Simulation summary

| Compound | Space group | Theory | Magnetic moment [μB per atom] |
|---|---|---|---|
| triclinic AlCr12O48Rh7 | No. 1 | r2SCAN+U | 0.00 |